formula	space group	method	result
yttrium silicide (Y8Si)	C2/m, #12	r²SCAN	E_compound − E_competing phases 42 meV atom⁻¹; cohesion energy 4.37 eV/atom; D(E_F) 0.68 per eV per atom
CoMnFeCrN4	P4/nmm, #129	r²SCAN	mean atomic volume 9 Å^3/atom